DFT results

Crystal & Space group & Theory & DOS within ~0.2 eV of E$_F$ [states/eV per atom] & ⟨v$_F$⟩ [10⁵ m/s] & Arithmetic mean of the Voigt and Reuss shear moduli [GPa] & Isotropic Young's modulus in the Voigt–Reuss–Hill (VRH) scheme [GPa] & Isotropic Poisson ratio (VRH) \\
\hline
TaAg$_3$ & Fm$\bar{3}$m, No. 225 & DFT-PBEsol & 0.422 & 4.523 & 34.87 & 97.62 & 0.400 \\